First-principles data

compound & symmetry & functional & result \\
\hline
Y6In5Al & Cmmm & r2SCAN meta-GGA & V_zz at the Al nucleus -0.03 ×10²¹ V/m² \\
Ag2ZnGa & P4/mmm & r2SCAN meta-GGA & V_zz at the Ag nucleus -1.11 ×10²¹ V/m²; Ag quadrupolar asymmetry parameter η_Q 0.00; V_zz at the Zn nucleus 1.26 ×10²¹ V/m²; Zn quadrupolar asymmetry parameter η_Q 0.00; modulus of the zinc nuclear quadrupole coupling e²Qq/h 3.71 MHz; highest pure quadrupole resonance frequency of zinc 1.11 MHz \\
SrCaFe2As2F2 & P4mm, tetragonal & r2SCAN meta-GGA & V_zz at the Sr nucleus -1.04 ×10²¹ V/m²; Sr quadrupolar asymmetry parameter η_Q 0.25; modulus of the strontium nuclear quadrupole coupling e²Qq/h 7.67 MHz; highest pure quadrupole resonance frequency of strontium 1.27 MHz; V_zz at the Ca nucleus 0.88 ×10²¹ V/m²; Ca quadrupolar asymmetry parameter η_Q 0.16 \\
Sc3PdPt2 & P-3m1, trigonal & r2SCAN meta-GGA & V_zz at the Pd nucleus 0.31 ×10²¹ V/m²; Pd quadrupolar asymmetry parameter η_Q 0.00; modulus of the palladium nuclear quadrupole coupling e²Qq/h 5.02 MHz; highest pure quadrupole resonance frequency of palladium 1.51 MHz \\
Cr2TcAsO6 & P1 & r2SCAN+U & V_zz at the Tc nucleus 4.14 ×10²¹ V/m²; Tc quadrupolar asymmetry parameter η_Q 0.51; modulus of the technetium nuclear quadrupole coupling e²Qq/h 12.9 MHz; highest pure quadrupole resonance frequency of technetium 2.10 MHz; V_zz at the As nucleus -17.1 ×10²¹ V/m²; As quadrupolar asymmetry parameter η_Q 0.19 \\
Y2Ir3CuP4 & P-4m2, tetragonal & r2SCAN meta-GGA & V_zz at the Y nucleus 1.43 ×10²¹ V/m²; Y quadrupolar asymmetry parameter η_Q 0.38; V_zz at the Cu nucleus 0.39 ×10²¹ V/m²; Cu quadrupolar asymmetry parameter η_Q 0.00; modulus of the copper nuclear quadrupole coupling e²Qq/h 2.10 MHz; highest pure quadrupole resonance frequency of copper 1.05 MHz \\
RbAcS2 & R-3m & r2SCAN+rVV10 & V_zz at the Rb nucleus -3.26 ×10²¹ V/m²; Rb quadrupolar asymmetry parameter η_Q 0.00; modulus of the rubidium nuclear quadrupole coupling e²Qq/h 10.5 MHz; highest pure quadrupole resonance frequency of rubidium 5.27 MHz; V_zz at the Ac nucleus 14.7 ×10²¹ V/m²; Ac quadrupolar asymmetry parameter η_Q 0.00 \\
Ca2MgRhO6 & P21/c & r2SCAN meta-GGA & V_zz at the Ca nucleus -2.04 ×10²¹ V/m²; Ca quadrupolar asymmetry parameter η_Q 0.23; modulus of the calcium nuclear quadrupole coupling e²Qq/h 2.01 MHz; highest pure quadrupole resonance frequency of calcium 0.428 MHz; V_zz at the Mg nucleus -0.33 ×10²¹ V/m²; Mg quadrupolar asymmetry parameter η_Q 0.46 \\